According to harmonic transition-state theory on optB88-vdW//rev-vdW-DF2, the reaction HCOOH* → HCO* + OH* on Ir(111) precovered with 7.8 CO per nm² (1.03 nm² cell) (remark: the same calculation in rev-vdW-DF2 missed its lab check on clean surfaces' barriers; the layer rearranges into a higher form than its reference, and a lower one may exist; any barrier to entering the layer is left out) has a log10(reaction probability per collision from the gas) at 300 °C, site blocking by the layer ignored of -6.5. According to rev-vdW-DF2, the band of the C-C stretch of CH3 bonded to C (mixed with the N-C stretch of CH2 bonded to C and N; the lower in wavenumber of 2 such; 2 modes per cell) at the reacting site after the step N-H* + Hf(NEtMe)4 → N-Hf(NEtMe)3* + HNEtMe on α-cristobalite SiO2(101) surface with 4.9 NH2/nm² (A_cell = 1.6 nm²) (remark: not checked against measurements; one of several forms of this termination; the product may have lower forms) has an infrared band strength per cell for out-of-plane polarisation of 16 km/mol. According to LAK on r²SCAN geometries, an H atom (neighbours Zn at 1.66 Å (which has 3 O), In at 2.06 Å (5 O); nearest O at 2.65 and 2.75 Å) at an O vacancy holding one H (charge -1; as H on metal; the missing O was bonded to 2 In and 2 Zn; nearest metals Zn at 1.9 Å, In at 2.1 Å, Zn at 2.4 Å, In at 2.5 Å and Zn at 2.9 Å) in amorphous indium-zinc oxide (1:2 In:Zn) (remark: such values missed their lab check, which had only other elements; a learned potential made the glass; it may ionize in a larger cell; metals trap two of the electrons, and in HSE06 such forms are almost never as stable as charge +1; includes a lasting rearrangement of the glass) has a ²H quadrupole coupling constant C_Q of 0.047 MHz and an asymmetry parameter of the nuclear quadrupole interaction of 0.40. At the harmonic transition-state theory on rev-vdW-DF2 level, the transfer of one hydrogen atom from CH3OH* to the surface, leaving CH2OH*, on Mo(110) initially covered with 2.3 EtCp groups/nm² (lateral cell area: 1.75 nm²) (remark: this method missed its lab check on clean surfaces' barriers) shows a log₁₀ of the forward rate constant kf (s⁻¹) at 200 °C of 5.2, a log₁₀ of the forward rate constant kf (s⁻¹) at 300 °C of 6.3, a log₁₀ of the forward rate constant kf (s⁻¹) at 400 °C of 7.1 and a common logarithm of the rate constant of the back reaction in s⁻¹ per site, at 300 °C and unit coverages of 1.3. At the r2SCAN meta-GGA level, a Ga atom (bonded to 4 O; 2.51 Å from the defect) at interstitial H (charge -1; as H on metal; nearest metals Ga at 1.8 Å, In at 1.9 Å, Ga at 2.5 Å, Ga at 2.9 Å and Ga at 3.1 Å) in amorphous indium-gallium oxide (2:1 In:Ga) (remark: not checked against measurements; a learned potential made the glass; usually not the lowest form at this charge; without the cell's charged background, about 0.2 eV higher per unit of positive charge; with the core hole its sign may differ) shows a ΔEB(Ga 1s, initial state) with respect to the pristine-film Ga average of 0.14 eV and a Ga 1s BE shift (initial state only, same atom, defective minus pristine) of 0.04 eV. At the r2SCAN meta-GGA level, Cl_{Te}-As_{Te} in cadmium telluride (ground-state structure at each charge state q) (remark: not checked against measurements) shows a defect relaxation volume for q = 0 of -15.8 Å^3, a minimum dE_f/dε over defect orientations for biaxial tensile strain in the (001) plane, charge state 0 of 26 meV/%, a maximum dE_f/dε over defect orientations for biaxial tensile strain in the (001) plane, charge state 0 of 26 meV/%, a strain derivative of the defect formation energy for uniaxial stress along [110] (tensile strain positive), charge state 0, minimum over defect orientations of 5 meV/% and a highest slope of formation energy vs. tensile strain among defect orientations, uniaxial stress along [110], charge 0 of 20 meV/%. According to r2SCAN meta-GGA, Sn at the coincidence interface of Ir(111) with Ti-terminated TiN(111) (one solute atom per 1.02 nm², matched at 16:13 surface cells, rotated by 13.9°, TiN strained by 0.8% and 0.8%) (remark: not checked against measurements; an idealized interface, with no sites tried inside the TiN; the conductor would break within itself first) has a surface segregation energy, substitutional solute in bulk Ir to the Ir fracture surface, negative if bound of -2.31 eV. At the HSE06 on r²SCAN geometries level, an O atom (bonded to 4 In at 2.07 to 2.27 Å) in amorphous indium-zinc oxide (2:1 In:Zn) (pristine, quenched model 3) (remark: such values missed their lab check; a learned potential made the glass) shows a nuclear quadrupole coupling constant C_Q of ¹⁷O of -2.57 MHz. At the RPBE//rev-vdW-DF2 level, the SiN(CH3)2 adsorbate on the Co/Si-terminated CoSi2(110) facet (remark: the same calculation in rev-vdW-DF2 missed its lab check) shows a ΔE_form (ref. CH4(g), NH3(g), SiH4(g), H2(g)) of 1.37 eV. At the r²SCAN on r²SCAN+rVV10 geometries level, an N atom (in C6H14NSi; bonded to 2 C and Si) of reacted SiH3(NiPr2) (split into C6H14NSi (on Pt) and 3 × H (on Pt)) on bare Pt(111) (coverage 0.94 per nm²) (remark: other products may be lower) shows a net Bader charge of the nitrogen atom in the ground state of -1.56 e, a N Bader charge (core-hole state, incl. hole charge) of -1.35 e and a Bader electron gain ΔN of the adsorbate in response to core ionization (overestimates the transferred charge) of 0.68. At the r²SCAN+rVV10 level, the reaction Ge-Se + H2O → Ge-OH + H-Se of one molecule with one Ge-Se bond in a-GeSe2 (at one 2.4 Å bond picked for a low product, with the attacked Ge bonded to 4 Se, and the leaving Se to 1 Se and 1 Ge at an angle of 108° to the bond, in the product) (remark: a learned potential made the glass) shows a q_Bader(attacked Ge) of 1.36 e, an AIM charge on the departing selenium atom of 0.07 e, a Bader charge of the molecule-derived O of -1.24 e and a Bader charge on the transferred H atom of 0.00 e. According to TASK, a regular Si-Si bond with added 2 F near the interface of SiO2 on relaxed Si0.25Ge0.75(001) (z = 0.7 Å into Si0.25Ge0.75, with z = 0 at interface 2) (remark: one site in one model; one charge is only metastable; the same calculation in HSE06 missed its lab check) has a Fermi level position above the Si0.25Ge0.75 VBM where the stable charge state changes between +2 and 0 of -0.96 eV. At the HSE06 hybrid DFT level, Fe_{Ga}-F_{O} in monoclinic gallium(III) oxide (charge 0, spin 2, on the O site with 3 Ga at a mean 1.91 Å and the Ga site with 6 O at a mean 2.00 Å, about C1 symmetry, nucleus: Ga with 4 O at 1.81 to 1.86 Å, 3.37 Å from the atom with the most spin) shows an e²qQ/h for ⁶⁹Ga of 17.6 MHz, a nuclear quadrupole coupling asymmetry η of 0.45, a Voronoi spin population of the atom of 0.005 electrons, a s-orbital spin population in the atom's PAW sphere of 0.002 electrons, a p-orbital spin population in the atom's PAW sphere of 0.003 electrons and a d-projected spin magnetization within the atom's PAW sphere of 0.001 electrons. At the r2SCAN meta-GGA level, S_{O}-Nb_{Hf} in monoclinic hafnia (space group P21/c) (ground-state structure at each charge state q) (remark: not checked against measurements) shows a transition level ε(−1/0) measured from the VBM of 3.52 eV, a shift per unit pressure of the (0/-1) defect level measured from the valence band edge, ET − EV of 18 meV/GPa and a pressure coefficient of EC − ε(0/-1) of -13 meV/GPa. At the HSE06 hybrid DFT level, Mg_{Si}-C_{N} in β-silicon nitride (charge 0, spin 1/2, on the N site with 3 Si at a mean 1.73 Å, about C1 symmetry, nucleus: N with 3 Si at 1.71 to 1.72 Å, 2.56 Å from the atom with the most spin) shows an a_iso(¹⁴N) of 3.62 MHz, a dipolar hyperfine coupling T of ¹⁴N (A∥ = A_iso + 2T) of 2.57 MHz, a ¹⁴N NQCC of -1.90 MHz, a nuclear quadrupole coupling asymmetry η of 0.14, a Voronoi spin population of the atom of 0.043 electrons and a s-orbital spin population in the atom's PAW sphere of 0.002 electrons. At the HSE06 hybrid DFT level, As_Ga near the pseudomorphic In0.5Ga0.5As/InP(001) heterointerface (8.1 Å deep in In0.5Ga0.5As, measured from interface 1, 4-fold coordinated by As) (remark: one site in one model; shallow levels aren't counted) shows a charge state with minimum formation energy at the In0.5Ga0.5As VBM of 2 e and a q (EF at In0.5Ga0.5As CBM) of 0.00 e.